DFT results

Calculations on the reaction SiH4(g) + Cl* → H* + SiH3Cl(g) (exchange with a surface group; the two bonds swap partners) at a surface Si atom on chlorine-terminated Si(001)-2×1 surface, in-plane strain −1.5% (positive = tensile) (lateral cell area of 2.29 nm²) with ωB97M-V//r²SCAN+rVV10 (remark: not checked against measurements) yield an Ea from the adsorbed state of 1.71 eV, a ΔETS with reactants at infinite separation as reference of 1.56 eV and an activation energy of the reverse reaction starting from the adsorbed products of 1.54 eV. Calculations on the etch step (*O)SiF3 + HF(g) → *OH + SiF4(g) (HF breaking the last Si-O back bond; once the site has reacted with 2 HF) on α-cristobalite SiO2(101) with a surface fluorine density of 4.9 nm⁻² (1.63 nm² slab model) with r²SCAN+rVV10 (remark: this method missed its lab check on barriers) yield an Ea (from the adsorbed state) of 1.25 eV, a saddle-point energy relative to the separated-reactant asymptote of 0.81 eV, a reverse barrier height measured from the adsorbed product state of 1.31 eV and an overall energy barrier (largest increase from any state to a subsequent one, including desorption) of 1.25 eV.